Computed values

Compound	Symmetry	Method	Remark	Formation energy [eV/atom]
tetragonal Mn3Fe3Sn2N2	P-4m2	PBE	doubtful	-0.08